Simulation summary

- orthorhombic Ba₂Sc₂O₅(310) surface (space group Ima2): DFT-r2SCAN specific surface energy 1.1 J m-2
- rhombohedral FeCo₃Ge(0001) surface (space group R3̄m): DFT-r2SCAN specific surface energy 2.2 J m-2
- In3AsSe3 (space group Cm), (100) surface: r2SCAN+rVV10 (remark: may be polar) specific surface energy 0.6 J m-2
- monoclinic Ag₂HgSe₂(001) surface (space group P2₁/c): r2SCAN+rVV10 (remark: perhaps lowered by a distortion) specific surface energy 0.4 J m-2
- orthorhombic TiW₂Re(015) surface (space group Immm): DFT-r2SCAN specific surface energy 3.6 J m-2
- tetragonal CrCd₄In₇Sn₄As₁₆(100) surface (space group I4̄): r2SCAN+rVV10 specific surface energy 0.7 J m-2
- orthorhombic YInTe₃(010) surface (space group Cmc2₁): r2SCAN+rVV10 specific surface energy 0.1 J m-2
- tetragonal HfTaPd₆(001) surface (space group P4/mmm): DFT-r2SCAN specific surface energy 2.0 J m-2
- orthorhombic Cu₂MgSiSe₃S(120) surface (space group Pmn2₁): DFT-r2SCAN specific surface energy 0.3 J m-2
- triclinic Pb₈RhSn₇Te₁₆(101̄) surface (space group P1): r2SCAN+rVV10 specific surface energy 0.4 J m-2
- cubic PtIn₆Ga₂O₈(331) surface (space group Fm3̄m): DFT-r2SCAN specific surface energy 0.8 J m-2
- Y4HfN5 (space group C2/m), (101) surface: DFT-r2SCAN specific surface energy 1.2 J m-2
- FeNi9Ga2 (space group P4/mmm), (100) surface: DFT-r2SCAN specific surface energy 2.4 J m-2
- LiAg23S8F8 (space group P1), (01-1) surface: DFT-r2SCAN (remark: perhaps lowered by a distortion) specific surface energy 0.4 J m-2
- monoclinic K₃GaS₃(102̄) surface (space group P2₁/c): DFT-r2SCAN specific surface energy 0.3 J m-2
- Ta4C3N (space group Pm-3m), (100) surface: DFT-r2SCAN specific surface energy 1.6 J m-2
- hexagonal MgPdSi(112̄4) surface (space group P6₃/mmc): DFT-r2SCAN (remark: perhaps lowered by a distortion) specific surface energy 0.8 J m-2
- orthorhombic Tb₃Cu₄Ge₄(001) surface (space group Immm): DFT-r2SCAN specific surface energy 1.6 J m-2
- rhombohedral Zr₅Ga₂C₃(0001) surface (space group R3̄m): DFT-PBEsol specific surface energy 1.9 J m-2
- triclinic YBi₁₅O₂₄(101̄) surface (space group P1): DFT-r2SCAN specific surface energy 0.2 J m-2
- tetragonal Zr₅TaSi₄(210) surface (space group P4/m): r2SCAN+rVV10 specific surface energy 2.5 J m-2
- monoclinic Ni₃PtSi₄(012) surface (space group P2₁/m), spin-paired calculation: DFT-r2SCAN specific surface energy 1.6 J m-2
- orthorhombic LuPt₂Si(211) surface (space group Pnma): DFT-PBEsol specific surface energy 1.7 J m-2
- monoclinic YCu₂O₄(111) surface (space group C2/c): DFT-r2SCAN specific surface energy 1.3 J m-2
- In2SeS2 (space group I41md), (101) surface: DFT-r2SCAN (remark: may be polar) specific surface energy 0.5 J m-2
- tetragonal CuHg₂BS₄(110) surface (space group I4̄): DFT-r2SCAN specific surface energy 0.6 J m-2
- L21 Ni₂HfAl(111) surface, spin-paired calculation: DFT-PBEsol specific surface energy 2.4 J m-2
- YNiCu (space group Cmcm), (001) surface, no spin: DFT-r2SCAN specific surface energy 1.4 J m-2
- rhombohedral BiScO₃(0001) surface (space group R3c): r2SCAN+rVV10 specific surface energy 1.4 J m-2
- Ca3Bi2O7 (space group Cmc21), (010) surface: r2SCAN+rVV10 specific surface energy 0.8 J m-2
- Ti5Si3C (space group P63/mcm), (21-31) surface: DFT-PBEsol specific surface energy 2.6 J m-2
- monoclinic Y₄Pt₃Ga(001) surface (space group Pm): DFT-r2SCAN specific surface energy 1.2 J m-2